Calculated properties

HSE06 gives the (100) facet of tetragonal Au2AgIn (No. 119) (10.2 Å film) a WF of 4.36 eV.

PBEsol predicts that the (10-10) facet of hexagonal TiCu2 (No. 191) (7.3 Å film) has a WF of 4.89 eV.

HSE06 gives the (110) facet of tetragonal Ti3AuAl2 (No. 123) (8.0 Å film) a WF of 4.17 eV.

HSE12s gives the (010) facet of monoclinic Nb3WMo6 (No. 11) (8.9 Å film) a WF of 4.48 eV.

rVV10 gives the (001) surface of CrAl12 (Im-3) (7.5 Å film) a WF of 4.09 eV.

HSE06 gives the (10-10) facet of rhombohedral Sn3BiTe4 (No. 166) (6.6 Å film) a WF of 4.03 eV.

r2SCAN+SOC gives the (001) surface of Au2Al (Pnma) (17.7 Å film) a WF of 4.96 eV.

r2SCAN+SOC predicts that the (100) facet of orthorhombic ordered Ta0.5Nb1.5C (No. 31) (9.2 Å film) has a WF of 3.38 eV.